formula	space group	case	method	remark	result
H/Ir(111) with 23.6 H atoms nm⁻² adsorbed on the originally clean surface	-	0.76 nm² surface cell	r²SCAN+rVV10	this method missed its lab check on level shifts	work function 4.78 eV; change in work function from the unmodified surface -0.87 eV
Ni_6 on clean monoclinic HfO<sub>2</sub>(-111)	-	most stable isomer lying flat on the surface	r²SCAN+rVV10	the flat form isn't level	shortest Ni-Ni distance within the cluster 2.29 Å; shortest distance to a surface O atom 1.90 Å; net Bader charge on the cluster 0.34 e; net Hirshfeld spin moment on the cluster 5.9 μB; adhesion energy against the free cluster frozen in this shape (positive if bound) 7.26 eV
Al<sub>3</sub>Sc (scandium trialuminide)	Pm-3m, no. 221	self-supporting film (orientation (111), thickness 0.71 nm), slab of 3 atomic layers, ordered Cl adlayer (3.5 atoms/nm²) on the top surface, 300 K, transport along [10-1]	PBEsol on rescaled r²SCAN geometries	not checked against measurements	ballistic conductance per width (Fermi level shifted by -0.2 eV) 3.48 G₀/nm; ballistic conductance per width (Fermi level shifted by -0.1 eV) 2.58 G₀/nm; ballistic conductance per width (Fermi level shifted by +0.1 eV) 3.62 G₀/nm; ballistic conductance per width (Fermi level shifted by +0.2 eV) 3.33 G₀/nm
protonolysis reaction Ga(CH<sub>3</sub>)<sub>3</sub>(g) + N<sub>2</sub>H<sub>4</sub>(g) → Ga(NH<sub>2</sub>NH)(CH<sub>3</sub>)<sub>2</sub>(g) + CH<sub>4</sub>(g)	-	-	transition-state theory with Eckart tunneling on PW6B95-D3(BJ)//ωB97X-D3(BJ)	the same calculation in ωB97M-V missed its lab check on rates	log10 of the rate constant in cm³ molecule⁻¹ s⁻¹ (100 °C, high-pressure limit) -22.9; log10 of the rate constant in cm³ molecule⁻¹ s⁻¹ (200 °C, high-pressure limit) -21.1; log10 of the rate constant in cm³ molecule⁻¹ s⁻¹ (300 °C, high-pressure limit) -19.8; log10 of the rate constant in cm³ molecule⁻¹ s⁻¹ (400 °C, high-pressure limit) -18.8